DFT results

With GGA-PBEsol, we obtain for FeCo$_7$ (space group P$\bar{6}$m2) a magnetic moment of 1.7 μB/atom. With WC, we obtain for CdPb3S3Se (space group R3m) a calculated band gap E$_g$ of 0.6 eV. With GGA-PBEsol, we obtain for Mn$_6$Co$_7$ (space group R$\bar{3}$m) (remark: doubtful: the run may have ended in a false, metastable or unconverged electronic or spin state) a volume per atom of 11 Å3/atom. With GGA-PBEsol, we obtain for TaPt$_6$Pb (space group Amm2) a volume per atom of 16 Å3/atom.